Within r2SCAN+rVV10, one CO2 molecule in SiO$_2$ (amorphous) (static structure, most stable location in one simulation box, center-to-nearest-atom distance in undisturbed glass: 2.8 Å, shortest contact: C···O 2.84 Å) (remark: a learned potential made the glass) is found to have a highest harmonic frequency from the guest-only partial Hessian of 2410 cm⁻¹, a guest harm. vib. freq. (2nd highest, glass fixed) of 1350 cm⁻¹, a 3rd highest harmonic frequency of the guest (host atoms fixed) of 640 cm⁻¹, a 4th highest harmonic normal-mode frequency of the gas species with the glass network fixed of 630 cm⁻¹, a 5th highest harmonic normal-mode frequency of the gas species with the glass network fixed of 150 cm⁻¹ and a 6th highest harmonic normal-mode frequency of the gas species with the glass network fixed of 90 cm⁻¹.